Simulation summary

Sr2Pb3 (space group P4/mbm), (100) face, thickness t = 12.6 Å by optB88-vdW → surface energy 0.6 J/m2
Al3PAs2 (space group I-4m2), (100) face, thickness t = 6.0 Å by revPBE (remark: doubtful: it includes the strain energy of another functional's geometry) → surface energy 0.7 J/m2
zinc-blende GaAs, (110) face, thickness t = 8.0 Å by PBEsol → surface energy 0.7 J/m2; vs expt.: surface energy = 0.76 J/m² (single crystal, (110) face, double cantilever beam)
MgTa2O6 (space group P42/mnm), (001) surface, 4.6 Å film by PBEsol → surface energy 2.8 J/m2